NbWSe4 (P-6m2), neutral Se vacancy (next to 3 Nb), 24-atom cell, from the pure elements | PET-MAD-S 1.6 (machine-learned potential) (remark: doubtful: it includes the strain energy of another functional's geometry) | formation energy E_f 2.65 eV
Al2CuAu (P2_1/m), (100) facet, 6.2 Å thick film | DFT-LDA | work function φ 4.60 eV